| crystal | space group | theory | enthalpy of formation [eV atom⁻¹] |
|---|---|---|---|
| Rh₅V₂Ge | P4/mmm | r2SCAN | -0.43 |
| Zn₂NiTi₃ | P4/mmm | r2SCAN | -0.27 |
| Ca4AsI5 | C2/m | HSE06 | -1.71 |
| luzonite-type In3GaAs4 | P-43m | HSE06 | -0.36 |
| InVO4 | Cmcm | r2SCAN | -2.29 |
| Au₉Si₂O₁₁N | P1 | r2SCAN | -0.64 |
| Ba₃As₂O₆ | R-3m | r2SCAN | -2.43 |
| Mg6VO8 | Fm-3m | HSE06 | -2.76 |
| TiSb3C8N8H20F24 | P1 | r2SCAN+rVV10 | -1.31 |
| Ni₃Zr₂ | Fdd2 | r2SCAN | -0.40 |
| ZrHf₇Zn₁₆O₃₂ | C2/m | r2SCANh | -2.52 |
| K₃O₃N | I4cm | r2SCAN | -1.07 |